DFT results

beta-NaFeO2-type magnesium silicon nitride, germanium replacing nitrogen (Ge_N) (site 2 of 2), 1 in 16 by optB88-vdW (remark: doubtful: it includes the strain energy of another functional's geometry) → substitution energy 7.03 eV
BaAl [R-3m], Ga substituting for Al, 1 in 14 by r2SCAN+SOC → substitution energy -0.48 eV
Zr2PdNiCu2Ga2 [P-4m2], Zn substituting for Ga, 1 in 8 by optB88-vdW (remark: doubtful: it includes the strain energy of another functional's geometry) → substitution energy 0.44 eV
Rb2NaTlF6 [Fm-3m], tin replacing thallium (Sn_Tl), 1 in 4 by optB88-vdW (remark: doubtful: it includes the strain energy of another functional's geometry) → substitution energy -1.83 eV
In8Te3Se3S2 [Pm], Ga substituting for In (site 7 of 8), 1 in 16 by optB86b-vdW (remark: doubtful: it includes the strain energy of another functional's geometry) → substitution energy 0.02 eV
InFeF3 [Pm-3m], lead replacing indium (Pb_In), 1 in 8 by r2SCAN+rVV10 (remark: doubtful: the cells may be in different spin or electronic states, so their differences needn't come from the stated change) → substitution energy -0.01 eV
Sc4Si3 [I-43d], germanium replacing silicon (Ge_Si), 1 in 12 by r²SCAN → substitution energy -0.36 eV
YSc5InN7 [R3m], Mn substituting for Sc (site 2 of 5), 1 in 15 by PET-OMat-S (machine-learned potential) → substitution energy 4.01 eV